According to hybrid DFT (HSE06), the In-B pair (In_Si–B_Si) in silicon-I (charge -1, spin 1/2, about C3v symmetry, nucleus: Si with 4 Si at 2.35 to 2.36 Å, 6.25 Å from the atom with the most spin, mean of 3 alike) (remark: the isotropic part lacks core polarization) has an isotropic hyperfine constant a(²⁹Si) of -5.52 MHz and a b(²⁹Si) (A∥ = a + 2b) of -2.85 MHz.